First-principles data

Formula, Space group, Case, Theory, HSE06 conduction-band effective mass in the light-mass direction [m₀], HSE06 electron effective mass along the heaviest direction [m₀], Conduction-band DOS effective mass from HSE06 [m₀], Assured electron density-of-states effective mass (HSE06) [m₀], HSE06 Fermi surface complexity factor for electrons, Assured Fermi surface complexity factor for electrons from HSE06
Na2CdSiO4, Pc, carriers: electrons, HSE06, 0.44, 0.47, 0.45, 0.45, 1, 1